{"formula": "GaAl3N2Sb2", "sg": "P3m1", "xc": "r2SCAN meta-GGA", "enthalpy of formation [eV atom⁻¹]": -0.28}
{"formula": "Al6PAs3Sb2", "sg": "P3m1, trigonal", "xc": "PET-OMat-S (machine-learned potential)", "enthalpy of formation [eV atom⁻¹]": -0.34}
{"formula": "Ag3LiPd2Y6", "sg": "I4mm, tetragonal", "xc": "BEEF-vdW", "enthalpy of formation [eV atom⁻¹]": -0.44}
{"formula": "AlNiCoTi", "sg": "Pmmm, orthorhombic", "xc": "DFT-LDA", "remark": "doubtful: it includes the strain energy of another functional's geometry", "enthalpy of formation [eV atom⁻¹]": -0.59}
{"formula": "FeCrSe2", "sg": "P-4m2, tetragonal", "xc": "r2SCAN+rVV10", "remark": "not the ground state; doubtful", "enthalpy of formation [eV atom⁻¹]": -0.24}
{"formula": "RhV", "sg": "Cmmm, orthorhombic", "xc": "r2SCAN+SOC", "enthalpy of formation [eV atom⁻¹]": -0.44}
{"formula": "SnAlY", "sg": "P-6m2, hexagonal", "xc": "DFT-LDA", "enthalpy of formation [eV atom⁻¹]": -0.50}
{"formula": "BaSrMg3O5", "sg": "Imm2", "xc": "SevenNet-0 (machine-learned potential)", "enthalpy of formation [eV atom⁻¹]": -2.55}
{"formula": "FePt2Ni", "sg": "P4/mmm", "xc": "HSE06 hybrid DFT", "enthalpy of formation [eV atom⁻¹]": -0.50}
{"formula": "SnCu", "sg": "P2/m, monoclinic", "xc": "HSE06 hybrid DFT", "remark": "doubtful: it includes the strain energy of another functional's geometry", "enthalpy of formation [eV atom⁻¹]": 0.16}
{"formula": "Na2K4PAs", "sg": "P-6m2, hexagonal", "xc": "WC", "enthalpy of formation [eV atom⁻¹]": -0.33}
{"formula": "A15 V3As", "xc": "HSE06 hybrid DFT", "enthalpy of formation [eV atom⁻¹]": -0.63}
{"formula": "Fe2KIO6", "sg": "R3, rhombohedral", "xc": "r2SCAN+rVV10", "enthalpy of formation [eV atom⁻¹]": -1.31}
{"formula": "Ga3YN4", "sg": "Pmm2, orthorhombic", "xc": "DFT-LDA", "remark": "doubtful: it includes the strain energy of another functional's geometry", "enthalpy of formation [eV atom⁻¹]": -0.93}
{"formula": "PdPt4La", "sg": "F-43m, cubic", "xc": "PET-MAD-S 1.6 (machine-learned potential)", "enthalpy of formation [eV atom⁻¹]": -0.75}
{"formula": "Cs2AcLaSe4", "sg": "P2/m", "xc": "HSE06 hybrid DFT", "enthalpy of formation [eV atom⁻¹]": -2.01}
{"formula": "Al3In2P2Sb3", "sg": "R3m, rhombohedral", "xc": "r2SCAN meta-GGA", "enthalpy of formation [eV atom⁻¹]": -0.30}
{"formula": "Mo4ZrTa", "sg": "F-43m, cubic", "xc": "MS2", "enthalpy of formation [eV atom⁻¹]": -0.01}
{"formula": "Nb3Ta2TiN6", "sg": "P3m1, trigonal", "xc": "DFT (PBEsol)", "enthalpy of formation [eV atom⁻¹]": -1.38}
{"formula": "OsTa2", "sg": "P-3m1, trigonal", "xc": "SevenNet-l3i5 (machine-learned potential)", "enthalpy of formation [eV atom⁻¹]": -0.30}
{"formula": "HfIn2ZnO6", "sg": "R3, rhombohedral", "xc": "rMS-RPBEl", "enthalpy of formation [eV atom⁻¹]": -1.89}
{"formula": "Ga2Se3", "sg": "C2/m, monoclinic", "xc": "r2SCAN+D3(BJ)", "enthalpy of formation [eV atom⁻¹]": -0.61, "experimental value": "Ga2Se3 (phase not stated): formation enthalpy -405.85 kJ/mol (298 K)"}
{"formula": "VTi5C6", "sg": "P-3m1, trigonal", "xc": "HSE06 hybrid DFT", "remark": "doubtful: it includes the strain energy of another functional's geometry", "enthalpy of formation [eV atom⁻¹]": -0.95}
{"formula": "Ti2MoAl", "sg": "P4/mmm", "xc": "MS2", "enthalpy of formation [eV atom⁻¹]": -0.34}